Simulation summary

Compound  Case  Theory  Remark  Result
melt-quenched amorphous InGaZnO₄ (quench rate 270 K/ps)  Zn atom (bonded to 4 O at 1.92 to 2.15 Å), defect-free, melt-quenched sample 5  HSE06 on r2SCAN geometries  such values missed their lab check; a learned potential made the glass  ⁶⁷Zn NMR quadrupolar coupling parameter C_Q 14.2 MHz
hydroxyl-covered monoclinic HfO₂(1̄11) with OH densities of 2.3 nm⁻² (terminal) and 2.3 nm⁻² (bridging)  surface O atom (bonded to Hf, and to Hf of the adsorbate; level with the adsorbate-free surface's top heavy atom) beside the adsorbed product of the step O-H* + O-HfBr3* → (O)2HfBr2* + HBr (earlier: HfBr4 binds at O-H and loses Br as HBr), areal coverage of 0.76 per square nanometer  r2SCAN on r2SCAN+rVV10 geometries  the product may have lower forms  Bader atomic charge q(O) in the electronic ground state -1.19 e; Bader atomic charge q(O) in the core-hole final state, hole charge counted -0.72 e